Computed values

Ag5AuIn2 [I4/mmm] / OFR2 / density of states within about 0.2 eV of the Fermi level: 0.309 states/eV per atom
Ir3 Pt3 V2 [P-6m2, no. 187] / LDA / density of states within about 0.2 eV of the Fermi level: 0.810 states/eV per atom
N1 Pt1 Sc2 Ti1 [P4/mmm, no. 123] / PBEsol / density of states within about 0.2 eV of the Fermi level: 0.862 states/eV per atom / shear modulus (Hill average): 80.05 GPa / Young's modulus (Hill average): 206.1 GPa / elastic constant C11: 279.5 GPa / elastic constant C12: 68.34 GPa / elastic constant C13: 109.9 GPa
C1 Ru1 Ta1 [P-62m, no. 189] / LDA / density of states within about 0.2 eV of the Fermi level: 0.524 states/eV per atom
As1 Hf2 Ti2 [P-3m1, no. 164] / HSE06 / density of states within about 0.2 eV of the Fermi level: 0.469 states/eV per atom
L12 YAl3 / LDA / density of states within about 0.2 eV of the Fermi level: 0.326 states/eV per atom / mean Fermi velocity: 7.685 10⁵ m/s
Ag1 Au1 Pt2 [P2/m, no. 10] / PBEsol / density of states within about 0.2 eV of the Fermi level: 0.493 states/eV per atom / mean Fermi velocity: 6.223 10⁵ m/s / shear modulus (Hill average): 60.46 GPa / Young's modulus (Hill average): 165.8 GPa / Poisson's ratio (Hill average): 0.371 / longitudinal speed of sound in a polycrystal: 4.015 km/s
S2 Sc3 Se2 [C2/m, no. 12], ε_biax = +2% in the (001) plane / HISS+SOC / density of states within about 0.2 eV of the Fermi level: 0.226 states/eV per atom / energy relative to the unstrained cell: 8.158 meV/atom / mean in-plane stress, positive in tension: 2.970 GPa